{"compound": "LaBiTe", "space_group": "Pnma, orthorhombic", "method": "DFT (r2SCAN)", "remark": "the crystal is unstable", "ΔE for Te(s) release [eV atom⁻¹]": 1.49}